DFT results

We ran PBEsol on a lithium-for-copper substitution (Li_Cu) (site 2 of 3) in intermetallic RuCu3Al8 (space group C222) (on 1 of 9 sublattice sites) and found that its D(E) averaged from about 0.4 eV below to about 0.4 eV above EF is 0.391 states/eV per atom.